| Crystal | System | Theory | Remark | Energy of the parent bulk crystal relative to the bulk monoclinic (P21/c) phase [meV per cation] |
|---|---|---|---|---|
| free-standing (111) slab of polar orthorhombic (Pca21) HfO2 with 5 cation layers | P ∥ c, 3 NH3(ads) per face, 45 Å² cell | PBEsol on r2SCAN+rVV10 geometries | not checked against measurements | 60.0 |
| freestanding (112)-oriented tetragonal Hf0.5Zr0.5O2 (P42/nmc) thin film with a thickness of 8 cation layers | indices based on a 3.6 × 3.6 × 5.2 Å unit cell, layered Hf/Zr ordering, 3 adsorbed HF per face, 37 Å² surface cell | PBEsol on r2SCAN+rVV10 geometries | not checked against measurements | 106.6 |
| freestanding (001)-oriented tetragonal ZrO2 (P42/nmc) thin film with a thickness of 6 cation layers | indexed with a = 3.6 Å, b = 3.6 Å, c = 5.2 Å, 1 × (O → 2 F) per 26 Å² surface cell on each side | PBEsol on r2SCAN+rVV10 geometries | not checked against measurements | 78.7 |